First-principles data

La2YAlN [P4/mmm] by r²SCAN (remark: doubtful: the cell and its end members may not have kept one structure) => La3AlN–Y3AlN mixing energy (Pm-3m endmembers as reference) 37.75 meV/atom